{"compound": "Y-Rh-Al compound YRh2Al9", "space_group": "#141", "method": "DFT (r2SCAN)", "mean Bader basin volume (Y) [Å³]": 17.1, "mean Bader basin volume (Rh) [Å³]": 34.1, "mean Bader basin volume (Al) [Å³]": 12.2}